HSE predicts that ordered Cd₀.₂₅Zn₀.₇₅Se (#121) has an E_f of -0.83 eV atom⁻¹.
MACE-MPA-0 (machine-learned potential) gives CaNi₂In₂ (#12) an E_f of -0.27 eV atom⁻¹.
GGA-PBEsol gives VMnRuZn (#216) (remark: doubtful) an E_f of -0.11 eV atom⁻¹.
r²SCAN predicts that Ag₃TeSeS₂F (#8) has an E_f of -0.37 eV atom⁻¹.
DFT-LDA predicts that a sheet of TiSnPtSe₆ (#149) (number of layers: 1) (remark: doubtful: it includes the strain energy of another functional's geometry) has an E_f of -0.49 eV atom⁻¹.
SevenNet-0 (machine-learned potential) gives Ba₂Ir₃O₉ (#197) an E_f of -1.46 eV atom⁻¹.
r²SCAN predicts that InAl₂P₃ (#9) has an E_f of -0.62 eV atom⁻¹.
DFT-LDA gives GaGeTe₃ (#162) an E_f of -0.10 eV atom⁻¹.
SCAN+rVV10 gives Ru7Ir3 (P-6m2) (remark: doubtful: it includes the strain energy of another functional's geometry) an E_f of 0.01 eV atom⁻¹.
optB88-vdW gives HfPt₄S₄Se₆ (#8) (remark: doubtful: it includes the strain energy of another functional's geometry) an E_f of -0.63 eV atom⁻¹.
GGA-PBEsol gives Nb₅Mo₄Ru (#123) an E_f of -0.16 eV atom⁻¹.
SCAN+rVV10 gives KTlCu₂Cl₄ (#23) (remark: doubtful: it includes the strain energy of another functional's geometry) an E_f of -1.14 eV atom⁻¹.
rVV10 gives BiAs₃S₆ (#11) an E_f of -0.29 eV atom⁻¹.
MS-B86bl predicts that Mg₄ScTi₃Rh₄Pt₄ (#111) (remark: doubtful: it includes the strain energy of another functional's geometry) has an E_f of -0.86 eV atom⁻¹.
HSE gives Pt₃ZnSb₂ (#63) an E_f of -0.58 eV atom⁻¹.
HSE predicts that NiSn₃ (#176) (remark: doubtful: it includes the strain energy of another functional's geometry) has an E_f of -0.01 eV atom⁻¹.
GGA-PBEsol predicts that Zr2Mo3WO16 (P1) has an E_f of -2.46 eV atom⁻¹.
optB86b-vdW predicts that beta-PbO2 (P42/mnm) (remark: doubtful: it includes the strain energy of another functional's geometry) has an E_f of -1.04 eV atom⁻¹. In the lab, it shows a formation enthalpy of -277.4 kJ/mol (plattnerite, 298.15 K).
HSE predicts that tellurium dioxide (#43) has an E_f of -0.92 eV atom⁻¹. Experimentally, TeO2 (P41212) has a formation enthalpy of -77.1 kcal/mol (298 K).
SG4 predicts that Li₂CaY₃S₆ (#12) has an E_f of -1.92 eV atom⁻¹.
revTPSS gives Sr₂RhPtN (#123) (remark: doubtful: it includes the strain energy of another functional's geometry) an E_f of -0.46 eV atom⁻¹.
optB88-vdW predicts that Ca5Ag4Zn (P4/mmm) (remark: doubtful: it includes the strain energy of another functional's geometry) has an E_f of -0.36 eV atom⁻¹.
HSE06+D3(BJ) predicts that Zr2SnTiTe8 (C2/m) (remark: doubtful: it includes the strain energy of another functional's geometry) has an E_f of -0.67 eV atom⁻¹.
r²SCAN gives Hf3In4 (P4/mbm) an E_f of -0.12 eV atom⁻¹.